Calculated properties

Bi2Sn3Se6 (P-31m) by PET-MAD-S 1.6 (machine-learned potential) (remark: without LO-TO splitting) => top optical phonon 158 cm⁻¹
Au2MnCa (Fm-3m) by SevenNet-l3i5 (machine-learned potential) (remark: without LO-TO splitting) => top optical phonon 192 cm⁻¹